Calculated properties

reaction Rh(acac)2* + O* → Rh(acac)* + CH3C(O)2CHC(CH3)O* on Rh(111), acac: acetylacetonate; rev-vdW-DF2 (remark: close to its periodic image, so may depend on the cell's size; DFT didn't follow the whole path); Rh-O distance in the transition state (breaking bond) 3.20 Å; C-O distance in the transition state (forming bond) 1.84 Å; magnitude of the transition state's imaginary frequency (rigid slab) 303 cm-1; net Bader charge on the adsorbate in the transition state -1.28 e; zero-point correction to the forward barrier -0.05 eV